Calculated properties

formula, symmetry, system, method, remark, result
vapor-phase oxidative insertion of the acetylacetonate complex Rh(acac) into HBr yielding RhH(acac)Br, -, acac: acetylacetonate, r2SCAN-D4//ωB97X-D3(BJ), the same calculation in ωB97M-V missed its lab check on activation energies; a ground state's spin is unsure, activation enthalpy ΔH‡ at 298 K for the triplet pathway from isolated reactants -48.0 kJ mol⁻¹
aluminum nitride, "P6_3mc, no. 186", "O substituting for N at a c-type threading screw dislocation (TSD), pure screw, b = [0001] along its own line, minimum-energy core found, single defect in a cell 10.0 Å long along the line", dielectric-dependent r2SCAN hybrid on r2SCAN geometries, the same calculation in r2SCAN missed its lab check in Si, "dislocation binding energy of the defect with charge +1, positive if attractive 1.70 eV"
dimerized Si(100)-(2×1) with one terminal Si-H bond per dimer atom, -, "etch step (*Si)2(*SiH)Si• + CH3F(g) → (*Si)2(*SiH)SiF + CH3(g) (the dangling bond taking F from CH3F), periodic slab with a lateral area of 1.18 nm²", transition-state theory on r2SCAN+rVV10, this method missed its lab check on barriers; semilocal DFT tends to lower or remove radicals' barriers, log10(r/s⁻¹) for barrier crossing per vacant site from the gas at 1 Torr and 25 °C -5.8; log10(r/s⁻¹) for barrier crossing per vacant site from the gas at 1 Torr and 250 °C -1.6; log10(r/s⁻¹) for barrier crossing per vacant site from the gas at 1 Torr and 600 °C 0.8; log₁₀[k(25 °C)/s⁻¹] for reaction from the adsorbed complex 0.2; log₁₀[k(250 °C)/s⁻¹] for reaction from the adsorbed complex 5.6
Al3Hf, "I4/mmm, no. 139", "free-standing (112) slab, 1.88 nm thick,, D022 structure, 8 atomic planes, 300 K, transport direction [1-10]", RPBE on rescaled r2SCAN geometries, not checked against measurements, ballistic conductance per unit width 7.54 G₀/nm; ballistic electrical conductance divided by cross-section area 0.307 ×10¹⁵ S/m²; area-normalized ballistic conductance relative to bulk 0.675; conductivity normalised by its bulk value at the same constant τ 0.375